At the r2SCAN+rVV10 level, the reaction Si-H + HBr → Si-Br + H2 of one molecule with one Si-H bond in a-Si:H with 10 at.% H (H₁₂Si₁₀₈ model) (at one 1.49 Å bond picked for a low transition state, with the attacked Si bonded to H at 1.49, Si at 2.37, Si at 2.42 and Si at 2.48 Å, and the leaving H to 1 Si, with the molecule beside it, before it reacts) (remark: a learned potential made the glass) shows a Si–H distance (attacked atom to leaving atom) of 1.48 angstrom, a Si–Br_mol distance at the attacked Si of 3.86 angstrom, an internuclear distance r from the transferred H to the Br of the attacking molecule of 1.49 angstrom and a H–H distance between the leaving and transferred atoms of 2.39 angstrom.